Task: estimate the WC result for Pd3Cr [I4/mmm] (under biaxial strain of -2.4% in the (001) plane).
Answer: density of states N(E) averaged over approximately EF ± 0.2 eV 1.252 states/eV per atom, spin polarisation near the Fermi level 55.67 % and maximum local spin moment 2.583 μB

Q: What does EAM (force field) give for Ni3Pt4Pd [I4/mmm] (under biaxial strain of +1.5% in the (110) plane)?
A: The cell volume per atom is 13.4 Å³ per atom.